Calculations on a neutral Zn_Cd center in CdZn₂SSe₂ (I4̄m2, no. 119) (30-atom cell, from the pure elements) with PBEsol+D3 (remark: doubtful: it includes the strain energy of another functional's geometry) yield a formation energy E_f of 0.02 eV.